crystal, system, theory, remark, reactive adsorption energy E_ads vs. gas-phase adsorbate (more negative = stronger binding) [eV]
"CO adsorbed on Pt(111), with a quarter layer of O in fcc hollows (2×2)", "coverage 0.94 per nm², reacted: CO2 (with O from the surface, unbound)", rev-vdW-DF2, not checked against measurements; other products may be lower, -2.16
"EtSH adsorbed on zinc-blende ZnS(110), with one H2S for each top Zn, a third of them split into SH and H", "coverage 0.82 per nm², reacted: its S on 1 Zn, H2S came loose from the slab, and in the surface 1 S-Zn bond opened", RPBE-D3//r2SCAN+rVV10, not checked against measurements; other products may be lower, -0.48
GaEt3 adsorbed on bare Cu2O(111), "coverage 0.81 per nm², reacted: split into GaC4H10 (on O) and CuC2H5O (with CuO from the surface, unbound), 1 Ga-C bond opened", ωB97M-V//r2SCAN+rVV10, not checked against measurements; other products may be lower, -2.54
OH adsorbed on amorphous Ta2O5 with 4.7 OH per nm², "coverage 0.79 per nm², reacted: OH2 (with H from the surface, unbound)", rev-vdW-DF2//r2SCAN+rVV10, "not checked against measurements; one small patch, and a learned potential made the glass; the surface is metastable, as it has a lower form; other products may be lower", -1.52
"CoCp(CO)2 adsorbed on aminated monoclinic HfO2(001), with 3.8 bridging NH2 and 3.8 bridging OH per nm²", "coverage 0.95 per nm², reacted: CoC7H7NO2 (with NH2 from the surface, on Hf)", rev-vdW-DF2//r2SCAN+rVV10, "not checked against measurements; the surface is metastable, as it has a lower form; other products may be lower", -0.54
"Si2Cl6 adsorbed on hydroxylated bixbyite In2O3(111), with 3.4 bridging OH per nm²", "coverage 0.56 per nm², reacted: split into SiCl2 (on O), SiOCl3 (with O from the surface, unbound) and Cl (on In), 1 Si-Si and 2 Si-Cl bonds opened and 1 Si-Cl bond formed", r2SCAN+rVV10, "not checked against measurements; electrons probably enter the slab's conduction band, so it's sensitive to the cell and method; other products may be lower", -4.13
"atomic N adsorbed on hydroxylated α-Al2O3(1-102), with 4.1 terminal OH and 4.1 bridging OH per nm²", "coverage 0.82 per nm², reacted: NH (with H from the surface, on Al and O)", rev-vdW-DF2//r2SCAN+rVV10, not checked against measurements; other products may be lower, -2.71
O₃ on the pristine SrO-terminated (001) surface of tetragonal SrTiO₃, "coverage 0.83 per nm², reacted: split into O (on O and Sr) and O2 (on Sr), 1 O-O bond opened", rev-vdW-DF2//r2SCAN+rVV10, the real surface's reconstruction is left out; other products may be lower, -1.89
CO on OCH₃-functionalized α-cristobalite SiO₂(101) (4.9 OCH₃ per nm²), "coverage 0.61 per nm², reacted: C2H3O (with CH3 from the surface, on O)", HSE06-D3//r2SCAN+rVV10, not checked against measurements; other products may be lower, -1.55
SiH₂I₂ on Si(100)-(2×1) bearing a NH₂–H pair on every dimer in the same-side (non-alternating) arrangement along the row, "coverage 0.85 per nm², reacted: split into SiH2I (on N) and I (unbound), 1 I-Si bond opened", rev-vdW-DF2//r2SCAN+rVV10, not checked against measurements; other products may be lower, -0.68
"SiMe3Cl adsorbed on bare diamond(100), with symmetric dimers (2×1)", "coverage 0.99 per nm², reacted: split into SiC2H6Cl (on C) and CH3 (on C), 1 Si-C bond opened", HSE06-D3//r2SCAN+rVV10, the same calculation in r2SCAN+rVV10 missed its lab check; other products may be lower, -3.38
"AlN(101̄0) with one OH on each top Al and one H on each top N, with adsorbed WF₆", "coverage 1.08 per nm², reacted: WOF6 (with O from the surface, on Al)", RPBE-D3//r2SCAN+rVV10, "not checked against measurements; the surface is metastable, as it has a lower form; other products may be lower", -0.87